Computed values

At the WC level, N_C⁰ (next to 6 Hf) in Hf₃TiC₂N₂ (P4/mmm, tetragonal) (32-atom simulation cell, with respect to the elemental phases) (remark: doubtful: it includes the strain energy of another functional's geometry) shows a formation energy E_f of -2.25 eV.

At the r²SCAN level, Zn_Hf⁰ in Hf₂VZn (P4/mmm, tetragonal) (32-atom simulation cell, with respect to the elemental phases) (remark: doubtful: the cells may be in different spin or electronic states, so their differences needn't come from the stated change) shows a formation energy E_f of -2.18 eV.

According to GGA-PBEsol, Sb substituting for Ti in Ag3TiF7 (R3m) (1 in 4) has a ΔE_sub of 6.11 eV.

At the r²SCAN level, Pb₂Sn₂S₃Te (P1̄, triclinic) shows a ΔEf of -0.47 eV/atom.

At the LDA+U level, In₂NbVO₈ (I4̄, tetragonal) (remark: doubtful) shows an average electron effective mass of 1.12 m_e.

At the HSE level, the (10-10) surface of HfNb2C3 (P-3m1) (11.0 Å film) shows a calculated energy gap of 0.00 eV.

At the GGA-PBEsol level, Mg₂AlGa₃S₄Se₄ (P1, triclinic) shows a polycrystalline transverse sound velocity of 2.331 km s⁻¹ and a θD from the mean sound velocity of 270.3 K.

At the GGA-PBEsol level, BaLa₃Sr₄Zn₂ (Amm2, orthorhombic) shows an average volume per atom of 39.1 Å³/atom.